Calculated properties

ScS (P63/mmc) was studied in r2SCAN+rVV10, where its magnetization M equals 0.00 μB/atom.
LiMgCoO3 (C2/m) was studied in r2SCAN+rVV10, where its cell volume per atom equals 8.3 A^3/atom.
Within r2SCAN, InHfSc3SrCON (Cmcm, orthorhombic) (remark: the magnetic order is undecided) is found to have a site magnetic moment (max.) of 0.06 μ_B, a net magnetization of 0.03 T and an absolute value of the spin polarization at EF of 41 %.
MoTaN (P4/nmm, tetragonal) was studied in HSE06, where its calculated E_gap equals 0.00 eV.
Within r2SCAN+rVV10, ZnMgAs2 (P212121, orthorhombic) is found to have a shear modulus G of 32 GPa and a Young's modulus of elasticity of 82 GPa.
A (10-10)-oriented surface of MoWB8 (P-6m2, hexagonal) (slab: large) was studied in r2SCAN, where its r²SCAN adsorption energy of H2O equals -1.17 eV, its r²SCAN adsorption energy of NH3 equals -1.56 eV and its r2SCAN adsorption energy difference (H2O minus NH3) equals 0.39 eV.
Within r2SCAN, Al6Mn7B28 (P6/m, hexagonal) is found to have a crystallographic density Dx of 4.04 g cm⁻³, an energy above the lowest-energy combination of other phases of 53 meV per atom, an atomisation energy per atom of 5.46 eV per atom and a density of states at the Fermi level of 0.18 per eV per atom.
Within r2SCAN, KZr30Ge6Si2N10Te4 (P2/m) is found to have a crystallographic density Dx of 6.42 g cm⁻³, an energy above the lowest-energy combination of other phases of 17 meV per atom, an atomisation energy per atom of 6.22 eV per atom and a density of states at the Fermi level of 0.38 per eV per atom.